InGaZnO4 in the amorphous state, O vacancy (charge +1; the missing O was bonded to 1 In, 1 Ga and 1 Zn; nearest metals Ga at 1.7 Å, Zn at 2.1 Å, In at 2.2 Å, Zn at 2.8 Å and Zn at 3.0 Å) by LAK on r2SCAN geometries (remark: not checked against measurements; a learned potential made the glass; this form is never the stable one in HSE06) → In, Ga and H hyperfine-induced ESR width (SD of the full spectrum about its centre) 72.8 mT, standard deviation σ of the entire In, Ga and H hyperfine pattern in ESR after removing the nucleus with the largest contribution 27.5 mT, spin participation ratio (as a fraction of a cell of about 170 atoms) 0.047